DFT results

r2SCAN+rVV10 gives initially bare NbN(100), after replacing 5.2 N per nm² by 3 Cl each (0.78 nm² cell) (remark: a rebuilt layer, which a real surface needn't reach; from a provisional projection; the slab may be too thin) a ⟨ICOHP⟩ of intact Nb–N back bonds, before modification, surface Nb sites taking up 1 added Cl of -3.33 eV and a final-state average ICOHP of the unbroken back bonds to N of surface Nb atoms having 1 added Cl neighbors of -3.41 eV.